First-principles data

Ga3CuBa2Ge4 [P-4m2]; BEEF-vdW; mean density of states in a window of roughly ±0.4 eV centred on EF: 0.326 states/eV per atom
VLiRb2F6 [Fm-3m], Ni_V, 1 in 4; DFT-LDA (remark: doubtful: the average over energy may be far from the value at the Fermi level itself, and can even change the other way); mean density of states in a window of roughly ±0.4 eV centred on EF: 0.353 states/eV per atom
Ti4PbZnN2 [P-6m2], neutral V_Ti (site 1 of 2), 32-atom cell; BEEF-vdW; mean density of states in a window of roughly ±0.4 eV centred on EF: 0.628 states/eV per atom
RhNb [Pmma], Cu_Rh (site 1 of 2), 1 in 12; r2SCAN meta-GGA; mean density of states in a window of roughly ±0.4 eV centred on EF: 0.840 states/eV per atom
Pt2TaS2Se4 [Cm], neutral V_S (next to 2 Pt and 1 Ta), 27-atom cell; HSE06+D3(BJ); mean density of states in a window of roughly ±0.4 eV centred on EF: 0.255 states/eV per atom
Ba2AgZn3In4 [P-4m2], neutral In-on-Zn antisite (5-fold site), 30-atom cell; r2SCAN+D4; mean density of states in a window of roughly ±0.4 eV centred on EF: 0.479 states/eV per atom
Hf5Te8 [C2/m], Br substituting for Te (site 1 of 3), 1 in 16; r2SCAN meta-GGA; mean density of states in a window of roughly ±0.4 eV centred on EF: 0.470 states/eV per atom
Nb3Si5C8 [P3m1], N_C (site 4 of 8), 12.5% N; HSE06 hybrid DFT; mean density of states in a window of roughly ±0.4 eV centred on EF: 0.309 states/eV per atom
GaCoRhNb [I-4m2]; N12; mean density of states in a window of roughly ±0.4 eV centred on EF: 0.631 states/eV per atom
Ga3PtSc2YGe2 [Amm2], neutral H_i, 36-atom cell; DFT (PBEsol); mean density of states in a window of roughly ±0.4 eV centred on EF: 0.410 states/eV per atom
GaBa5 [P4/mmm]; WC; mean density of states in a window of roughly ±0.4 eV centred on EF: 1.371 states/eV per atom
ZnAgCr4Te5Se3 [Cm]; DFT (PBEsol); mean density of states in a window of roughly ±0.4 eV centred on EF: 0.300 states/eV per atom; spin polarisation of the electronic states near the Fermi level: 50.06 %; largest local spin magnetic moment μ_spin: 2.934 μB; mixing energy relative to Cr4AgZnTe8 and Cr4AgZnSe8 in the F-43m structure: 19.80 meV per atom
1T-TaS2; LDA (VWN); mean density of states in a window of roughly ±0.4 eV centred on EF: 0.473 states/eV per atom
TiNb2Ge2 [P4/mbm], neutral Nb vacancy, 30-atom cell; DFT-LDA; mean density of states in a window of roughly ±0.4 eV centred on EF: 0.525 states/eV per atom
Hf3Co2Si3 [Cmcm]; DFT (PBEsol); mean density of states in a window of roughly ±0.4 eV centred on EF: 0.718 states/eV per atom
MnCa2Ge2 [C2/m], neutral V_Ca (5-fold site), 30-atom cell; DFT (PBEsol); mean density of states in a window of roughly ±0.4 eV centred on EF: 0.502 states/eV per atom; net spin magnetic moment per cell: 0.068 μB; largest local spin magnetic moment μ_spin: 3.225 μB